Calculated properties

At the LDA level, Bi2PbTe3Se in No. 6 (remark: doubtful: it includes the strain energy of another functional's geometry) shows an E_mix (ref. PbBi2Te4 and PbBi2Se4, both R-3m) of 7.437 meV per atom.
At the HSE06 level, Bi2PbTeSe3 in No. 10 (remark: doubtful: it includes the strain energy of another functional's geometry) shows an E_mix (ref. PbBi2Te4 and PbBi2Se4, both R-3m) of -13.04 meV per atom.